* Hf3TiNi4Ge4 (I-42m, no. 121): Meep, on r²SCAN with the gap of HSE06 wire-grid extinction ratio at 365 nm 63.0 dB, wire-grid transmittance at 365 nm 57 %
* ScOs3C (Pm-3m, no. 221): Meep, on r²SCAN wire-grid extinction ratio at 365 nm 47.8 dB, wire-grid transmittance at 365 nm 59 %